Calculated properties

## monoclinic Hf2CoNiSi2Ge2 in Pm
SevenNet-l3i5 (machine-learned potential) results
ΔH_mix relative to Hf2CoNiSi4 (Pm) and Hf2CoNiGe4 (Pm): -19.28 meV/atom